Calculated properties

| Crystal | Symmetry | System | experiment | Method | Remark | Result |
|---|---|---|---|---|---|---|
| YGaPb | P-62m | - | - | DFT (PBEsol) | - | formation energy -0.44 eV per atom |
| Ta2Nb2Mo2C3 | C2/m | (001) surface, 14.0 Å film | - | DFT (PBEsol) | - | surface energy σ 2.58 J/m2 |
| RuPd4AlI2 | I4/mmm | sheet, 1 layer | - | DFT-LDA | - | average DOS within approximately ±0.2 eV of the Fermi level 0.902 states/eV per atom |
| (100)-oriented chromium(III) tantalate surface | #65 | film thickness 9.7 Å | - | DFT (PBEsol) | - | surface energy σ 1.72 J/m2 |
| MnCoB₄ | #25 | Al_{Co}, 1 out of 4 | - | r2SCAN meta-GGA | doubtful: it includes the strain energy of another functional's geometry | substitution energy 1.56 eV |
| wurtzite InN | P63mc | (10-10) surface, 15.5 Å film | bulk InN (P63mc): band gap 0.69 eV | HSE06 hybrid DFT | - | calculated energy gap 0.77 eV |
| Ti | - | (10-10) film, about 13 Å thick, with Ta for the outermost Ti | - | DFT (PBE) | - | average DOS within approximately ±0.2 eV of the Fermi level 1.341 states/eV per atom |
| ordered Sn₀.₅Si₀.₅O₂ | #7 | - | - | r2SCAN meta-GGA | - | calculated largest spacing between adjacent energy levels near the Fermi level 3.809 eV; calculated energy of the lowest unoccupied state relative to the highest occupied state 3.809 eV |